First-principles data

triclinic LiVP4O12·6H2O (space group P-1) by r²SCAN+rVV10 → energy of formation -1.7 eV per atom
tetragonal BN4Zr5 (space group I4/m) by r2SCAN meta-GGA → energy of formation -1.7 eV per atom
trigonal AgGaS2 (silver thiogallate) (space group P3m1) by r2SCAN meta-GGA → energy of formation -0.5 eV per atom [experimental value: AgGaS2 (I-42d): formation enthalpy -302.8 kJ/mol (298 K, EMF)]
cubic UAl3 (uranium trialuminide) (space group Pm-3m), no spin by r2SCAN meta-GGA → energy of formation -0.1 eV per atom [experimental value: UAl3 (cubic, Pm-3m): formation enthalpy -114.2 kJ/mol, or -0.2959 eV/atom (298 K)]
monoclinic B3LaO10Sr4 (space group Cm) by r2SCAN meta-GGA → energy of formation -3.2 eV per atom
trigonal HfMn3 (space group P3m1) by DFT (PBEsol) → energy of formation -0.1 eV per atom
orthorhombic Ni4Pa3Si4 (space group Immm) by r2SCAN meta-GGA → energy of formation -0.8 eV per atom
ZrNiCd (space group Cmcm) by r2SCAN meta-GGA → energy of formation -0.4 eV per atom
In12V(PF6)11F6 (space group P-3m1) by r2SCAN meta-GGA → energy of formation -2.6 eV per atom
hexagonal Ga5Mg (space group P6/mmm) by r²SCAN+rVV10 → energy of formation 0.1 eV per atom
orthorhombic HeMg6Nb2Rh8 (space group Fmmm), no spin by r2SCAN meta-GGA → energy of formation -0.3 eV per atom
Y5Se3 (space group Pnma) by r2SCAN meta-GGA → energy of formation -1.3 eV per atom